Computed values

| Crystal | Symmetry | Case | Functional | d_max from Mn to its first coordination shell [angstrom] | Strain perpendicular to the (001) plane [%] |
|---|---|---|---|---|---|
| Hf3Mn2Si4 | C2/m, No. 12 | +1.5% equibiaxial strain in (001) | DFT-r2SCAN | 2.345 | -0.862 |